{"formula": "H-covered GaN(0001) surface with (2×2) periodicity and N adatoms", "case": "neutral Sc atom on Ga's site, 1.05 nm² simulation cell", "xc": "RPBE//r2SCAN+rVV10", "remark": "r2SCAN+rVV10 missed its lab check", "segregation energy from the fifth atomic layer to the top atomic layer (a covered site) (negative if favourable) [eV]": 0.71, "segregation energy from the fifth atomic layer to the top atomic layer (a site that bears an adatom) (negative if favourable) [eV]": -0.62, "segregation energy from the fifth atomic layer to the third atomic layer (negative if favourable) [eV]": -0.66}
{"formula": "H-covered GaN(0001)", "case": "neutral In atom on Ga's site, H on three top atoms in four, 1.05 nm² cell", "xc": "r2SCAN+rVV10", "remark": "this method missed its lab check", "segregation energy from the fifth atomic layer to the top atomic layer (a covered site) (negative if favourable) [eV]": -0.43, "segregation energy from the fifth atomic layer to the top atomic layer (a threefold site) (negative if favourable) [eV]": -0.20, "segregation energy from the fifth atomic layer to the third atomic layer (negative if favourable) [eV]": 0.01}